Computed values

[DFT-PBEsol] ordered Zr₀.₂₅Ti₀.₇₅Si (space group Cmc2₁): calculated bandgap energy = 0.0 eV
[DFT-PBE] Tl₆BiSbO₆ (space group Cm): calculated bandgap energy = 1.3 eV
[HSE06@PBE] GaSbSe₂Te, nanosheet: calculated bandgap energy = 0.4 eV
[HSE06@PBE] Y2GeSiO7 (space group Cm), -1.5% biaxial strain in the (010) plane: calculated bandgap energy = 6.2 eV
[r²SCAN+rVV10] CdAl₂SnO₆ (space group P6̄m2): calculated bandgap energy = 0.0 eV
[DFT-PBEsol] InGaPSb (space group Cm), -1.6% uniaxial deformation along [001]: calculated bandgap energy = 0.0 eV
[r²SCAN+SOC] ThCu2Sn2 (space group P4/nmm): calculated bandgap energy = 0.0 eV
[GW (G0W0 from PBEsol)] wurtzite MgTe (space group P6₃mc): calculated bandgap energy = 3.5 eV [experimental value: band gap = 3.49 eV (β, wurtzite, direct)]
[DFT-PBEsol] β-Fe₂PO₅ (space group I4₁/amd), +2% biaxial strain in (001), no Poisson relaxation: calculated bandgap energy = 0.0 eV
[TPSS] ZrSnH₂ (space group Pmm2): calculated bandgap energy = 0.0 eV
[DFT-PBEsol] MgNi2Sn (space group Fm-3m): calculated bandgap energy = 0.0 eV
[DFT (LDA)] Sc₂Ge₂Te₅ (space group P3̄m1), biaxial ε_∥ = -2.4%, (0001) plane: calculated bandgap energy = 0.2 eV